At the DFT-PBEsol level, scheelite-type BaMoO₄ (space group I4₁/a, tetragonal) (+2.4% [100] uniaxial strain) shows a strain energy per atom of 1.489 meV per atom and a σ_uniaxial (tensile > 0) of 1.241 GPa. At the PET-MAD-S 1.6 (machine-learned potential) level, InAl₃N₄ (space group P3m1, trigonal) (+2% [0001] uniaxial strain) shows a strain energy per atom of 4.601 meV per atom and a σ_uniaxial (tensile > 0) of 6.372 GPa. According to DFT-r2SCAN, rock-salt CaO (shear strain of +4.5% between the [110] and [001] directions) has a strain energy per atom of 6.896 meV per atom and a tangential stress of 3.523 GPa. At the PET-OMat-S (machine-learned potential) level, SrFeCoSi₂ (space group I4̄m2, tetragonal) ((001) plane strained biaxially by +2.25%, remaining dimensions unchanged) shows a strain energy per atom of 12.83 meV per atom and an average in-plane stress (tensile positive) of 5.143 GPa.